Simulation summary

| Compound | Space group | System | Method | Remark | Quadrupolar coupling constant χ of oxygen-17 [MHz] | Local spin population from Voronoi analysis [electrons] |
|---|---|---|---|---|---|---|
| monoclinic HfO2 | P21/c | Cu on Hf's site, charge -2, spin 1/2, about C1 symmetry, nucleus: O with 1 Cu at 2.11 Å and 3 Hf at 2.12 to 2.22 Å, 2.11 Å from the atom with the most spin | r²SCAN on HSE06 geometries | - | -1.57 | 0.080 |
| alpha-quartz SiO2 | P3221 | Al on Si's site next to Ge on Si's site, charge 0, spin 1/2, about C1 symmetry, nucleus: O with 1 Si at 1.62 Å and 1 Ge at 1.71 Å, 2.82 Å from the atom with the most spin | r²SCAN on HSE06 geometries | HSE06, which gave the structure, may spread the hole too far | -6.63 | 0.040 |